DFT results

Task: estimate the r2SCAN+rVV10 result for 1T-VSe2.
Answer: formation energy per atom -0.85 eV/atom

Q: What does G0W0 with spin-orbit coupling give for BeTe2O3F4 (#31)?
A: The computed band gap is 6.42 eV.

Task: estimate the r²SCAN result for Ba2In2SnN4 (R-3m).
Answer: average volume per atom 17.6 A^3/atom

Task: estimate the PBEsol result for Bi (#167).
Answer: G-modulus 14 GPa and tensile modulus 37 GPa
Experimentally, Bi (R-3m) has a shear modulus of 12.35 GPa. Experimentally, Bi (rhombohedral, R-3m) has a Young's modulus of 32 GPa.